crystal, case, functional, remark, "principal HFCC A(⁷⁵As), smallest in magnitude [MHz]", ⁷⁵As hyperfine principal component A2 (ordered by magnitude) [MHz], ⁷⁵As principal hyperfine coupling constant of largest magnitude [MHz]
cubic GaAs, "Ga-N pair (Ga_As–N_As), charge -1, spin 1/2, about C1 symmetry, nucleus: As with 4 Ga at 2.46 to 2.51 Å, 3.88 Å from the atom with the most spin", DFT-HSE06, the isotropic part lacks core polarization; in a test radical the isotropic part was over 25% off the all-electron value, 25.6, 28.1, 90.8
hexagonal GaN, "As-Zn pair (As_N–Zn_Ga), charge 0, spin 1/2, about Cs symmetry, nucleus: As with 3 Ga at 2.28 to 2.29 Å and 1 Zn at 2.37 Å, part of the defect and with the most spin", DFT-HSE06, the isotropic part lacks core polarization; in a test radical the isotropic part was over 25% off the all-electron value, -106, -106, 479